Simulation summary

Within DFT-r2SCAN, the (10-10) hexagonal MoCr2 surface (space group #194) (12.4 Å thick layer) is found to have a work function of 4.5 eV.
Within r2SCAN+rVV10, a 2D sheet of HfVS2TeSe is found to have a work function of 5.6 eV.
the (100) orthorhombic TaNbW6 surface (space group #44) (7.9 Å thick layer) was studied in BEEF-vdW, where its work function equals 4.4 eV.
Within DFT-PBEsol, a thin film exposing the (110) face of CuGeP2 (film thickness ~8 Å, plane indexed on the ordered lattice, As replacing the outermost P atoms) is found to have a work function of 4.9 eV.